According to HSE06 hybrid DFT, a vacancy on the silicon sublattice in low quartz (silica) (spin-polarized, total moment 1 μB at charge state -3 and 0 μB at charge state -4, not the lowest-energy structure but a metastable one at charge state -4) (remark: an unsure charge correction) has a configuration coordinate displacement ΔQ for the -3/-4 transition of 6.13 amu^½ Å and a ΔR$_{max}$ between charge states -3 and -4 of 0.92 angstrom.
At the PBEsol (partly with r²SCAN force constants) + T-matrix and Boltzmann transport level, oxygen replacing carbon in 4H-silicon carbide (P6$_{3}$mc) (4H phase, 1×10²⁰ cm⁻³ defects on C h sites, charge state +2, without free-carrier scattering) (remark: the same calculation in r2SCAN missed its lab check on dopants that give free carriers) shows a mode-averaged phonon scattering rate at 2 THz due solely to defect-induced mass disorder of 0.0016 ns⁻¹, a mode-averaged phonon scattering rate at 3 THz due solely to defect-induced mass disorder of 0.0085 ns⁻¹, a mode-averaged phonon scattering rate at 4 THz due solely to defect-induced mass disorder of 0.028 ns⁻¹, a mode-averaged phonon scattering rate at 6 THz due solely to defect-induced mass disorder of 0.16 ns⁻¹, a mode-averaged phonon scattering rate at 8 THz due solely to defect-induced mass disorder of 0.93 ns⁻¹ and a mode-averaged phonon scattering rate at 12 THz due solely to defect-induced mass disorder of 0.74 ns⁻¹.
At the r2SCAN meta-GGA level, an O atom (neighbours Ga at 1.77 Å (which has 4 O), Ga at 1.79 Å (4 O); 2.46 Å from the defect) at an O vacancy (charge 0; the missing O was bonded to 1 In, 2 Ga and 1 Zn; nearest metals Ga at 1.6 Å, In at 2.1 Å, Ga at 2.2 Å, Zn at 2.5 Å and Ga at 2.9 Å) in low-density amorphous InGaZnO$_{4}$ (4.75 g/cm³) (remark: such values missed their lab check; a learned potential made the glass) shows a C_Q(¹⁷O) of -5.67 MHz and an EFG asymmetry parameter η of 0.37.
At the HISS level, a Si dangling bond with three C back bonds near the interface of SiO$_{2}$ on 4H-SiC{0001} polar faces (0.8 Å into the 4H-SiC from interface 1, the Si face, (0001), of 4H-SiC against SiO2, total charge 0, reaction: Si• + HCl → Si-Cl + H) (remark: one path at one site in one model; the released atom ends up bonded, not free; an end point may not be fully relaxed; not checked against measurements) shows a transition-state energy relative to the isolated neutral dangling bond and gas-phase HCl of 2.26 eV, an energy of the final state with respect to the neutral dangling bond plus free HCl of -0.49 eV and a total-energy change from separated reactants to separated products of 1.56 eV.
According to rev-vdW-DF2//r²SCAN+rVV10, the reaction Al* + 3 F* + Hdmae(g) → Al vacancy + AlF2(dmae)(g) + HF(g) (dmae = 2-dimethylaminoethoxide) at a top Al atom (originally bonded to 3 O and 3 F) on fluorine-passivated α-Al$_{2}$O$_{3}$(0001) with 15.3 fluorine atoms per nm² (A = 1.37 nm² per surface cell) (remark: r2SCAN+rVV10 missed its lab check on which materials etch) has a ΔE$_{rxn}$ per atom removed (overall reaction) of 3.23 eV.
According to RPBE//rev-vdW-DF2, the reaction RuF* → Ru* + F* on Ru(0001) precovered with 7.9 SiF per nm² (lateral cell area: 1.02 nm²) (remark: the layer rearranges into a lower form than its reference; the layer has a lower arrangement that the search missed; the barrier may be too high, as the path starts above the reactants' lowest state; counts from the reactant's rearranged layer; the top may be too high, as its layer is in a higher form than the reactant's; the search may have missed a lower arrangement of the layer; a lower path, on which other bonds change too, may exist) has an activation energy from the adsorbed reactant of 1.92 eV.
At the harmonic transition-state theory on r²SCAN+rVV10//rev-vdW-DF2 level, the reaction RuHCl(CO)3* + H* → RuCl(CO)3* + H2* on Al-terminated RuAl(100) (remark: the same calculation in rev-vdW-DF2 missed its lab check on barriers) shows a log10 of the site-normalized forward rate constant in s⁻¹ at unit coverages, 200 °C of 2.9, a log10 of the site-normalized forward rate constant in s⁻¹ at unit coverages, 300 °C of 4.6, a log10 of the site-normalized forward rate constant in s⁻¹ at unit coverages, 400 °C of 5.7 and a log10 of the reverse rate coefficient in s⁻¹ per surface site at 300 °C, for unit coverages of the reacting species of 3.1.
According to transition-state theory on r²SCAN-D4//PBE0-D3(BJ) with Lindemann falloff, the gas-phase reaction cyclo[C(CH2CH3)(SiH3)CHCHCHCH] → cyclo[CH(CH2CH3)CHCHCHCH] + SiH2 (remark: the same calculation in ωB97M-V missed its lab check on main-group rates; the saddle lies below the separated products) has a log10 of the pressure-dependent rate constant in s⁻¹ at 300 °C and 100 Pa of N$_{2}$ of -9.6.
According to HSE06 hybrid DFT, cerium replacing zirconium in m-zirconia (remark: less sure for a partly filled d or f shell; the host's gap may be too narrow; not checked against measurements) has a (-/0) level relative to the valence band maximum of 3.57 eV and a (-/0) level's depth below the conduction band minimum of 1.69 eV.
At the PBE0-D3(BJ)//ωB97X-D3(BJ) level, the gas-phase dissociative ionization e⁻ + Ta(SiMe3)F4 → Ta(SiMe3)F3 + F⁺ + 2 e⁻ (remark: not checked against measurements) shows a thermochemical threshold E$_{th}$(0 K) of 23.41 eV.
According to r²SCAN-D4//ωB97X-D3(BJ), the gas-phase dissociation SiMeF3 → SiMeF2 + F (remark: not checked against measurements) has a bond dissociation energy at 0 K of 6.90 eV.
At the HISS level, interstitial O near the interface of amorphous Al2O3 on amorphous InGa3Zn2O8 (0.9 Å into the amorphous InGa3Zn2O8 from interface 2, bonded to 1 Al + 1 In + 1 O at charge +2, bonded to 1 Ga + 1 In + 1 Zn at charge -2) (remark: one site in one model; a metastable level in HSE06; the glass itself may hold the carrier; includes a wider rearrangement of the stack; the defect moves or rebonds away from this site; not converged with the cell's size; its depth differs with its charge; the same calculation in HSE06 missed its lab check) shows an E$_{t}$ − E$_{v}$ (0/-1), a-InGa$_{3}$Zn$_{2}$O$_{8}$ of 2.94 eV.
According to DD-r²SCAN, sodium replacing hafnium in monoclinic hafnium oxide (P2$_{1}$/c) (spin-polarized, total moment 1 μB at charge state 0 and 0 μB at charge state -1, not the lowest-energy structure but a metastable one at charge state 0) (remark: the host also self-traps holes; such values missed their lab check) has an E$_{abs}$ for hole photoemission to the valence band from q = 0 (vertical) of 3.08 eV.
According to ωB97X-D3(BJ), gaseous SiCl(OH)2 (name: chlorodihydroxosilicon) has a zero-point energy correction of 0.810 eV, a lowest vibrational frequency in the harmonic approximation of 76 cm⁻¹ and a highest harmonic frequency of 3920 cm⁻¹.
According to r2SCAN meta-GGA, Si at the Σ5 (310)[001] symmetric tilt grain boundary in bcc W (substituting for W 1.2 Å from the boundary plane, one solute atom per 0.79 nm²) (remark: this method missed its lab check) has a segregation energy from substitutional solution in bulk tungsten (negative when the solute is bound) of -1.06 eV.
According to r2SCAN meta-GGA, AlN (wurtzite), Hf content 6.25% of cation sites, compensating cation vacancies 2.08% of cation sites (zero pressure, one Al$_{44}$Hf$_{3}$N$_{48}$ SQS, single-domain state) (remark: not checked against measurements) has a piezoelectric stress constant e33 of 1.64 C m⁻², a piezoelectric stress constant e31 of -0.55 C m⁻², a piezoelectric stress constant e15 of -0.31 C m⁻² and an e31,f piezoelectric coefficient of a substrate-clamped film of -1.09 C m⁻².
At the PBEsol + Boltzmann transport with a constant mean free path level, SrAlGe (P-6m2) (r2SCAN structure) (remark: the same calculation in r2SCAN missed its lab check; the lattice has imaginary phonons at 295 K in one or more functionals; the mean Hall coefficient's sign depends on the scattering that is assumed) shows an ordinary low-field Hall coefficient R$_{H}$ for B ∥ a at 295 K (negative for electrons) of -1.14 ×10⁻¹⁰ m³/C, a R$_{H}$ (ordinary, B → 0, B ∥ c, T = 295 K, negative if electron-like) of -1.20 ×10⁻¹⁰ m³/C and a direction-averaged initial slope dρ_H/dB of the ordinary Hall resistivity at 295 K (negative if electron-like) of -1.16 ×10⁻¹⁰ m³/C.
According to DD-PBE0 on HSE06 geometries, the nitrogen self-interstitial in beta-silicon nitride (charge 0, spin 1/2, about Cs symmetry, nucleus: N with 1 N at 1.31 Å and 2 Si at 1.68 to 1.83 Å, part of the defect and with the most spin) has an isotropic part of the nitrogen-14 hyperfine tensor of 13.5 MHz, a ¹⁴N dipolar HFCC A$_{dip}$ (A∥ = A$_{iso}$ + 2A_dip) of 24.1 MHz, a ¹⁴N NQCC of -3.70 MHz and an atomic spin population (Voronoi partitioning) of 0.459 electrons.
According to rev-vdW-DF2, an adlayer of CH$_{3}$CH(CH$_{2}$)CH$_{3}$ on Al-terminated γ-TiAl(110) (lateral cell area: 1.37 nm²) (remark: the surface itself rearranges) has a work function of the adsorbate-covered surface at 1.5 per nm² of 3.89 eV, an average net Bader charge on each adsorbate at 1.5 nm^-2 of -0.86 e, a work function of the adsorbate-covered surface at 2.2 per nm² of 4.01 eV, an average net Bader charge on each adsorbate at 2.2 nm^-2 of -0.82 e, a work function of the adsorbate-covered surface at 2.9 per nm² of 4.09 eV and an average net Bader charge on each adsorbate at 2.9 nm^-2 of -0.79 e.
According to r2SCAN meta-GGA, β-Ga$_{2}$O$_{3}$ (space group C2/m) doped with 6.3×10²⁰ cm⁻³ Sn substituting for 1.67% of the Ga (neutral dopant in a periodic supercell, site coordinated by 6 O, undoped r2SCAN lattice parameters, C$_{s}$ site symmetry, without SOC) (remark: the same calculation in HSE06 missed its lab check) has a calculated change in E$_{g}$ on adding as many electrons to the undoped host in jellium of -0.008 eV, an optical bandgap increase of the undoped host with as many excess electrons in a homogeneous neutralizing background of 0.840 eV, an optical effective mass of the undoped host with the same number of electrons added in a jellium background of 0.389 mₑ and an unscreened plasma energy ħω_p of the undoped host at the same electron density in jellium of 1.50 eV.
At the ωB97M-V//ωB97X-D3(BJ) level, the gas-phase ion-pair formation e⁻ + MoI → Mo⁺ + I⁻ + e⁻ (remark: not checked against measurements) shows a thermochemical threshold E$_{th}$(0 K) of 6.56 eV.
At the B2GP-PLYP-D3(BJ)//ωB97X-D3(BJ) level, fragmentation of a free LaS molecule into the La⁻ anion and atomic sulfur upon electron capture (remark: not checked against measurements; an atom's spin-orbit lowering may be too small) shows a thermochemical threshold E$_{th}$(0 K) of 5.60 eV.
At the r²SCAN with HSE06 band edges level, vanadium replacing tin in tetragonal rutile tin dioxide (remark: less sure for a partly filled d or f shell; the host's gap may be too narrow; this method missed its lab check) shows a (0/+) level relative to the valence band maximum of 1.68 eV and a (0/+) level's depth below the conduction band minimum of 1.17 eV.
According to r²SCAN+rVV10, the reaction SiH2* → SiH* + H* (decomposition of an adsorbed fragment; the group's H moves to a surface Si atom that is bonded to its site) bridging neighbouring atoms of two dimers in one row (Si and Si) on otherwise uncovered silicon (001) surface with 2×1 periodicity (lateral cell area of 2.36 nm²) (remark: not checked against measurements; the reference surface relaxed to a lower form) has a reaction energy ΔE of 0.11 eV and a reaction energy for forming the product at the most favorable site found of -0.42 eV.
At the CCSD(T)//ωB97X-D3(BJ) level, dissociative electron capture by HfO to give Hf + O⁻ in the gas phase (remark: not checked against measurements; includes a large, rough spin-orbit shift; an atom's spin-orbit lowering may be too small) shows a thermochemical threshold E$_{th}$(0 K) of 7.05 eV.
According to HSE06 hybrid DFT, Co on In's site in bixbyite In2O3 (Ia-3) (in its lowest form at each charge) (remark: its two charges lie on unlike sites or axes; not checked against measurements) has a (-/0) level relative to the valence band maximum of 2.07 eV, a shift per unit pressure of the (0/-1) defect level measured from the valence band edge, E$_{T}$ − E$_{V}$ of 28 meV/GPa and a pressure coefficient of the (0/-1) transition level relative to the conduction band, as depth below the CBM of 9 meV/GPa.
According to PBE0-D3(BJ)//ωB97X-D3(BJ), the gas-phase electron-impact dissociative ionization e + GaFBr → GaBr⁺ + F + 2e (remark: not checked against measurements) has a thermochemical threshold E$_{th}$(0 K) of 12.63 eV.
According to binary-encounter-Bethe (BEB) theory on Hartree-Fock orbitals with an ωB97M-V threshold, gaseous SnF3I (name: trifluoroiodotin) (remark: not checked against measurements) has a k$_{iz}$ (Maxwellian, T$_{e}$ = 2 eV) of 1.8e-16 m³/s, a k$_{iz}$ (Maxwellian, T$_{e}$ = 3 eV) of 1.6e-15 m³/s, a k$_{iz}$ (Maxwellian, T$_{e}$ = 5 eV) of 1.1e-14 m³/s and a k$_{iz}$ (Maxwellian, T$_{e}$ = 10 eV) of 6.2e-14 m³/s.
According to r²SCAN+rVV10, one HCl molecule in amorphous SiOCN network in which 11% of the atoms are hydrogen (simulation cell Si$_{40}$O$_{40}$N$_{18}$C$_{10}$H$_{14}$) (at rest in the lowest-energy site of one cell, centered 2.7 Å from the nearest atom of the pristine glass, shortest contact H–O 1.74 Å) (remark: the glass is a bond-switching model; for the intact gas, which may also react with the glass) has a molecular Bader charge of -0.03 e, a guest molecule bond length of 1.317 angstrom, a maximum atomic displacement of the glass of 0.99 angstrom and a deformation energy of the glass of 0.04 eV.
At the r²SCAN with semicore states level, an O atom (bonded to 3 In at 2.09 to 2.16 Å) in amorphous In-Ga-Zn oxide (In:Ga:Zn = 4:1:1) (defect-free, quenched sample 1) (remark: such values missed their lab check; a learned potential made the glass) shows a C_Q(¹⁷O) of 2.69 MHz.
According to B2GP-PLYP-D3(BJ)//ωB97X-D3(BJ), gaseous SiF3(OMe) (name: trifluoro(methoxy)silane) (remark: not checked against measurements) has an ionization energy without geometry relaxation of 12.24 eV and an adiabatic ionization energy (AIE) of 11.27 eV.
At the rev-vdW-DF2//r²SCAN+rVV10 level, the reaction Zr* + 4 F* + CO(g) → Zr vacancy + ZrF4(CO)(g) at a top Zr atom (originally bonded to 6 F) on β-ZrF$_{4}$ (-111) surface (A = 1.80 nm² per surface cell) (remark: not checked against measurements) shows a ΔE$_{rxn}$ per atom removed (overall reaction) of 1.75 eV.